When Sn₄C₉Si₃ (P3m1, #156) ((0001) plane strained biaxially by +0.8%) is calculated with rVV10, the strain component in the direction normal to (0001) is -0.121 %.
When MoSn₃S₈ (R-3m, #166) ((0001) plane strained biaxially by +2%) is calculated with DFT-PBE, the strain component in the direction normal to (0001) is -0.815 %.
We ran DFT-PBE on Sc₂TaNbSe₆ (R3, #146) ((0001) plane strained biaxially by +2%) and found that its strain component in the direction normal to (0001) is -1.610 %.
When Ga₂TeS (P-6m2, #187) ((0001) plane strained biaxially by +1.5%) is calculated with PBE+D3(BJ), the strain component in the direction normal to (0001) is -1.247 %.
We ran DFT (r2SCAN) on CuCrS₂ (R3m, #160) ((0001) plane strained biaxially by +2%) and found that its strain component in the direction normal to (0001) is -1.232 %.
When YSc₂In₂N₅ (R3m, #160) ((0001) plane strained biaxially by +2.4%) is calculated with DFT (LDA), the strain component in the direction normal to (0001) is -1.369 %.
We ran DFT (r2SCAN) on TaW₂MoN₄ (P-3m1, #164) ((0001) plane strained biaxially by -1.6%) and found that its strain component in the direction normal to (0001) is 0.933 %.
When CdZn5S6 (P3m1) (+3% biaxial strain in the (0001) plane) is calculated with DFT-PBEsol, the strain component in the direction normal to (0001) is -1.898 %.
We ran PBE+D3(BJ) on NbWS₃Se (P3m1, #156) ((0001) plane strained biaxially by +1.2%) and found that its strain component in the direction normal to (0001) is -0.360 %.
When SiO₂ (P6₂22, #180) ((0001) plane strained biaxially by +1%) is calculated with DFT-PBEsol, the strain component in the direction normal to (0001) is -1.211 %.
We ran rev-vdW-DF2 on Ge₂Bi₂Te₅ (R3m, #160) ((0001) plane strained biaxially by -0.5%) and found that its strain component in the direction normal to (0001) is 0.369 %.
When GaBP2 (R3m) (-1.5% biaxial strain in the (0001) plane) is calculated with DFT (r2SCAN), the strain component in the direction normal to (0001) is 0.494 %.
When TaSiC₂ (P3m1, #156) ((0001) plane strained biaxially by -0.5%) is calculated with DFT-PBEsol, the strain component in the direction normal to (0001) is 0.321 %.
When GeSi5C5Sn (P3m1) (+1% biaxial strain in the (0001) plane) is calculated with DFT-PBE, the strain component in the direction normal to (0001) is -0.525 %.
We ran DFT-PBE on PbGe₂Se₃ (P-3m1, #164) ((0001) plane strained biaxially by +0.8%) and found that its strain component in the direction normal to (0001) is -0.675 %.
We ran PBE+D3(BJ) on WMoSe₄ (P-6m2, #187) ((0001) plane strained biaxially by +2%) and found that its strain component in the direction normal to (0001) is -0.768 %.
When MgZn4CdO6 (P3m1) (+0.8% biaxial strain in the (0001) plane) is calculated with DFT-PBE, the strain component in the direction normal to (0001) is -0.744 %.
When Hf2Ti2C3N (R-3m) (-1% biaxial strain in the (0001) plane) is calculated with DFT-PBEsol, the strain component in the direction normal to (0001) is 0.525 %.
When TiSnS₄ (P-3m1, #164) ((0001) plane strained biaxially by +1.2%) is calculated with PBE+D3(BJ), the strain component in the direction normal to (0001) is -0.765 %.
We ran PBE+D3(BJ) on In₂SeS (P-6m2, #187) ((0001) plane strained biaxially by -0.8%) and found that its strain component in the direction normal to (0001) is 0.529 %.
We ran DFT-PBEsol on eskolaite (Cr₂O₃) ((0001) plane strained biaxially by +1%) and found that its strain component in the direction normal to (0001) is -1.101 %.
When Si₇C₃Ge₄ (R3m, #160) ((0001) plane strained biaxially by -3%) is calculated with DFT-PBE, the strain component in the direction normal to (0001) is 1.758 %.
We ran DFT-PBEsol on InAl4N5 (R-3m) (-0.75% biaxial strain in the (0001) plane) and found that its strain component in the direction normal to (0001) is 0.198 %.
When PtNi3Si4 (R3) (-1.5% biaxial strain in the (0001) plane) is calculated with DFT-PBE, the strain component in the direction normal to (0001) is 1.931 %.